DFT results

compound & case & method & remark & log₁₀ of the forward reaction rate (s⁻¹) including zero-point energy at 125 °C & log₁₀ of the forward reaction rate (s⁻¹) including zero-point energy at 400 °C & log10(k$_{rev}$/s⁻¹) with zero-point energy correction at 125 °C & log10(k$_{rev}$/s⁻¹) with zero-point energy correction at 400 °C \\
\hline
N dangling-bond defect (two Si back bonds) near the nitrogen-incorporated SiO$_2$/Si(001) interface & 1.9 Å into the amorphous SiO2 from interface 2, total charge 0, reaction: N-H + H′2 → N-H′ + HH′ & HSE06 + transition-state theory with a kT/h prefactor & one path at one site in one model; this method missed its lab check & -32.4 & -13.6 & -32.4 & -13.7 \\
•C≡C3 dangling-bond defect centered on a top-layer Si site near the SiO$_2$/4H-SiC{0001} interface (model 4) & 0.9 Å into the 4H-SiC from interface 1, the Si face, (0001), of 4H-SiC against SiO2, total charge 0, reaction: C• + H2 → C-H + H & HISS + transition-state theory with a kT/h prefactor & one path at one site in one model; the same calculation in HSE06 missed its lab check & 6.3 & 9.2 & 10.7 & 11.8 \\